Simulation summary

IrCuGa4 (I41/amd) was studied in r2SCAN meta-GGA, where its imaginary part of the dielectric constant due to interband transitions at 0.5 eV equals 99, its imaginary part of the dielectric constant due to interband transitions at 0.75 eV equals 69, its imaginary part of the dielectric constant due to interband transitions at 1 eV equals 45, its imaginary part of the dielectric constant due to interband transitions at 1.25 eV equals 29, its imaginary part of the dielectric constant due to interband transitions at 1.5 eV equals 17 and its imaginary part of the dielectric constant due to interband transitions at 2 eV equals 8.8. Within r2SCAN meta-GGA, Mg14ZrBi (P-6m2) is found to have an imaginary part of the dielectric constant due to interband transitions at 3 eV of 8.7 and an imaginary part of the dielectric constant due to interband transitions at 5 eV of 1.7. Pd12GaSb3 (P4/mmm) was studied in r2SCAN meta-GGA, where its imaginary part of the dielectric constant due to interband transitions at 0.5 eV equals 36, its imaginary part of the dielectric constant due to interband transitions at 0.75 eV equals 25, its imaginary part of the dielectric constant due to interband transitions at 1 eV equals 32, its imaginary part of the dielectric constant due to interband transitions at 1.25 eV equals 40, its imaginary part of the dielectric constant due to interband transitions at 1.5 eV equals 43 and its imaginary part of the dielectric constant due to interband transitions at 2 eV equals 34. Pd3Te2 (R32) was studied in r2SCAN meta-GGA, where its imaginary part of the dielectric constant due to interband transitions at 0.5 eV equals 28, its imaginary part of the dielectric constant due to interband transitions at 0.75 eV equals 48, its imaginary part of the dielectric constant due to interband transitions at 1 eV equals 44, its imaginary part of the dielectric constant due to interband transitions at 1.25 eV equals 32, its imaginary part of the dielectric constant due to interband transitions at 1.5 eV equals 20 and its imaginary part of the dielectric constant due to interband transitions at 2 eV equals 16. Within r2SCAN meta-GGA, Zr3Co2Pd (P4/mmm) is found to have an imaginary part of the dielectric constant due to interband transitions at 0.5 eV of 72, an imaginary part of the dielectric constant due to interband transitions at 0.75 eV of 64, an imaginary part of the dielectric constant due to interband transitions at 1 eV of 37, an imaginary part of the dielectric constant due to interband transitions at 1.25 eV of 23, an imaginary part of the dielectric constant due to interband transitions at 1.5 eV of 17 and an imaginary part of the dielectric constant due to interband transitions at 2 eV of 17. BaRhIn2 (Cmcm) was studied in r2SCAN meta-GGA, where its imaginary part of the dielectric constant due to interband transitions at 3 eV equals 10 and its imaginary part of the dielectric constant due to interband transitions at 5 eV equals 5.4. ZnAuCu (I4mm) was studied in r2SCAN meta-GGA, where its imaginary part of the dielectric constant due to interband transitions at 0.5 eV equals 14, its imaginary part of the dielectric constant due to interband transitions at 0.75 eV equals 14, its imaginary part of the dielectric constant due to interband transitions at 1 eV equals 17, its imaginary part of the dielectric constant due to interband transitions at 1.25 eV equals 14, its imaginary part of the dielectric constant due to interband transitions at 1.5 eV equals 7.5 and its imaginary part of the dielectric constant due to interband transitions at 2 eV equals 4.4. Within r2SCAN meta-GGA, AlAu$_{2}$Mg$_{3}$Ca$_{2}$ (Cm) is found to have an imaginary part of the dielectric constant due to interband transitions at 0.5 eV of 90, an imaginary part of the dielectric constant due to interband transitions at 0.75 eV of 54, an imaginary part of the dielectric constant due to interband transitions at 1 eV of 36, an imaginary part of the dielectric constant due to interband transitions at 1.25 eV of 21, an imaginary part of the dielectric constant due to interband transitions at 1.5 eV of 16 and an imaginary part of the dielectric constant due to interband transitions at 2 eV of 13. Within r2SCAN meta-GGA, Y3Cu4Si2 (P-62m) is found to have an imaginary part of the dielectric constant due to interband transitions at 3 eV of 13 and an imaginary part of the dielectric constant due to interband transitions at 5 eV of 7.2. Within r2SCAN+U, OsFeSrO$_{6}$ (P312) is found to have an imaginary part of the dielectric constant due to interband transitions at 3 eV of 8.2 and an imaginary part of the dielectric constant due to interband transitions at 5 eV of 4.0. copper monotelluride (C2/m) was studied in r2SCAN meta-GGA, where its imaginary part of the dielectric constant due to interband transitions at 0.5 eV equals 29, its imaginary part of the dielectric constant due to interband transitions at 0.75 eV equals 32, its imaginary part of the dielectric constant due to interband transitions at 1 eV equals 26, its imaginary part of the dielectric constant due to interband transitions at 1.25 eV equals 16, its imaginary part of the dielectric constant due to interband transitions at 1.5 eV equals 8.2 and its imaginary part of the dielectric constant due to interband transitions at 2 eV equals 4.4. Within r2SCAN meta-GGA, Ir$_{2}$La$_{3}$Si$_{4}$ (C2/m) is found to have an imaginary part of the dielectric constant due to interband transitions at 0.5 eV of 55, an imaginary part of the dielectric constant due to interband transitions at 0.75 eV of 33, an imaginary part of the dielectric constant due to interband transitions at 1 eV of 25, an imaginary part of the dielectric constant due to interband transitions at 1.25 eV of 21, an imaginary part of the dielectric constant due to interband transitions at 1.5 eV of 18 and an imaginary part of the dielectric constant due to interband transitions at 2 eV of 12. Within r2SCAN meta-GGA, Sn$_{7}$Nb$_{10}$ (P$\bar{3}$1m) is found to have an imaginary part of the dielectric constant due to interband transitions at 3 eV of 15 and an imaginary part of the dielectric constant due to interband transitions at 5 eV of 11. AgTeF$_{6}$ (P$\bar{3}$1c) was studied in r2SCAN meta-GGA, where its imaginary part of the dielectric constant due to interband transitions at 0.5 eV equals 0.08, its imaginary part of the dielectric constant due to interband transitions at 0.75 eV equals 0.10, its imaginary part of the dielectric constant due to interband transitions at 1 eV equals 0.00, its imaginary part of the dielectric constant due to interband transitions at 1.25 eV equals 0.98, its imaginary part of the dielectric constant due to interband transitions at 1.5 eV equals 3.6 and its imaginary part of the dielectric constant due to interband transitions at 2 eV equals 2.0. Within r2SCAN meta-GGA, AlInMg$_{3}$ (Pnma) is found to have an imaginary part of the dielectric constant due to interband transitions at 0.5 eV of 131, an imaginary part of the dielectric constant due to interband transitions at 0.75 eV of 77, an imaginary part of the dielectric constant due to interband transitions at 1 eV of 63, an imaginary part of the dielectric constant due to interband transitions at 1.25 eV of 56, an imaginary part of the dielectric constant due to interband transitions at 1.5 eV of 47 and an imaginary part of the dielectric constant due to interband transitions at 2 eV of 20. CuPd$_{3}$Y$_{3}$ (Imm2) was studied in r2SCAN meta-GGA, where its imaginary part of the dielectric constant due to interband transitions at 0.5 eV equals 67, its imaginary part of the dielectric constant due to interband transitions at 0.75 eV equals 46, its imaginary part of the dielectric constant due to interband transitions at 1 eV equals 34, its imaginary part of the dielectric constant due to interband transitions at 1.25 eV equals 30, its imaginary part of the dielectric constant due to interband transitions at 1.5 eV equals 19 and its imaginary part of the dielectric constant due to interband transitions at 2 eV equals 14. Ga$_{5}$IrY$_{3}$ (P$\bar{6}$2m) was studied in r2SCAN meta-GGA, where its imaginary part of the dielectric constant due to interband transitions at 0.5 eV equals 47, its imaginary part of the dielectric constant due to interband transitions at 0.75 eV equals 25, its imaginary part of the dielectric constant due to interband transitions at 1 eV equals 23, its imaginary part of the dielectric constant due to interband transitions at 1.25 eV equals 22, its imaginary part of the dielectric constant due to interband transitions at 1.5 eV equals 16 and its imaginary part of the dielectric constant due to interband transitions at 2 eV equals 20. RhPt2Cu (P4/mmm) was studied in r2SCAN meta-GGA, where its imaginary part of the dielectric constant due to interband transitions at 3 eV equals 12 and its imaginary part of the dielectric constant due to interband transitions at 5 eV equals 4.5. Within r2SCAN meta-GGA, SnGa$_{2}$Pd$_{9}$ (P4/mmm) is found to have an imaginary part of the dielectric constant due to interband transitions at 3 eV of 13 and an imaginary part of the dielectric constant due to interband transitions at 5 eV of 5.2. pašavaite (Pb$_{2}$Pd$_{3}$Te$_{2}$) was studied in r2SCAN meta-GGA, where its imaginary part of the dielectric constant due to interband transitions at 3 eV equals 14 and its imaginary part of the dielectric constant due to interband transitions at 5 eV equals 6.3. Within r2SCAN meta-GGA, GaCu$_{6}$PtBa$_{2}$ (R$\bar{3}$m) is found to have an imaginary part of the dielectric constant due to interband transitions at 0.5 eV of 42, an imaginary part of the dielectric constant due to interband transitions at 0.75 eV of 42, an imaginary part of the dielectric constant due to interband transitions at 1 eV of 32, an imaginary part of the dielectric constant due to interband transitions at 1.25 eV of 21, an imaginary part of the dielectric constant due to interband transitions at 1.5 eV of 25 and an imaginary part of the dielectric constant due to interband transitions at 2 eV of 15. SnY$_{2}$CaN (P4/mmm) was studied in r2SCAN meta-GGA, where its imaginary part of the dielectric constant due to interband transitions at 0.5 eV equals 13, its imaginary part of the dielectric constant due to interband transitions at 0.75 eV equals 13, its imaginary part of the dielectric constant due to interband transitions at 1 eV equals 13, its imaginary part of the dielectric constant due to interband transitions at 1.25 eV equals 9.9, its imaginary part of the dielectric constant due to interband transitions at 1.5 eV equals 8.9 and its imaginary part of the dielectric constant due to interband transitions at 2 eV equals 8.7. Within r2SCAN meta-GGA, ZnRh$_{4}$Sr$_{2}$Ge$_{3}$ (P$\bar{4}$m2) is found to have an imaginary part of the dielectric constant due to interband transitions at 3 eV of 8.9 and an imaginary part of the dielectric constant due to interband transitions at 5 eV of 4.7. Within r2SCAN meta-GGA, WSc$_{2}$C$_{2}$ (C2/c) is found to have an imaginary part of the dielectric constant due to interband transitions at 3 eV of 10 and an imaginary part of the dielectric constant due to interband transitions at 5 eV of 8.8. MnZr$_{2}$Sc (I4/mmm) was studied in r2SCAN meta-GGA, where its imaginary part of the dielectric constant due to interband transitions at 0.5 eV equals 78, its imaginary part of the dielectric constant due to interband transitions at 0.75 eV equals 49, its imaginary part of the dielectric constant due to interband transitions at 1 eV equals 32, its imaginary part of the dielectric constant due to interband transitions at 1.25 eV equals 34, its imaginary part of the dielectric constant due to interband transitions at 1.5 eV equals 29 and its imaginary part of the dielectric constant due to interband transitions at 2 eV equals 27. Sc$_{6}$GeAs$_{3}$P$_{2}$ (C2/m) was studied in r2SCAN meta-GGA, where its imaginary part of the dielectric constant due to interband transitions at 3 eV equals 12 and its imaginary part of the dielectric constant due to interband transitions at 5 eV equals 8.6. Within r2SCAN meta-GGA, ordered Zr$_{0.8}$Ti$_{0.2}$Ru (P4/mmm) is found to have an imaginary part of the dielectric constant due to interband transitions at 3 eV of 25 and an imaginary part of the dielectric constant due to interband transitions at 5 eV of 15. Within r2SCAN meta-GGA, Nb$_{3}$GeC$_{2}$ (P6$_{3}$/mmc) is found to have an imaginary part of the dielectric constant due to interband transitions at 3 eV of 11 and an imaginary part of the dielectric constant due to interband transitions at 5 eV of 11. Within r2SCAN meta-GGA, Ni$_{6}$GeAs (P4/mmm) is found to have an imaginary part of the dielectric constant due to interband transitions at 3 eV of 9.4 and an imaginary part of the dielectric constant due to interband transitions at 5 eV of 9.5. RuNiMgSc (F$\bar{4}$3m) was studied in r2SCAN meta-GGA, where its imaginary part of the dielectric constant due to interband transitions at 0.5 eV equals 80, its imaginary part of the dielectric constant due to interband transitions at 0.75 eV equals 30, its imaginary part of the dielectric constant due to interband transitions at 1 eV equals 30, its imaginary part of the dielectric constant due to interband transitions at 1.25 eV equals 27, its imaginary part of the dielectric constant due to interband transitions at 1.5 eV equals 19 and its imaginary part of the dielectric constant due to interband transitions at 2 eV equals 13. Within r2SCAN meta-GGA, ZnCuLa$_{2}$ (Fm$\bar{3}$m) is found to have an imaginary part of the dielectric constant due to interband transitions at 0.5 eV of 38, an imaginary part of the dielectric constant due to interband transitions at 0.75 eV of 30, an imaginary part of the dielectric constant due to interband transitions at 1 eV of 21, an imaginary part of the dielectric constant due to interband transitions at 1.25 eV of 25, an imaginary part of the dielectric constant due to interband transitions at 1.5 eV of 24 and an imaginary part of the dielectric constant due to interband transitions at 2 eV of 19. AgCaGe$_{2}$ (P2$_{1}$/m) was studied in r2SCAN meta-GGA, where its imaginary part of the dielectric constant due to interband transitions at 3 eV equals 17 and its imaginary part of the dielectric constant due to interband transitions at 5 eV equals 7.4.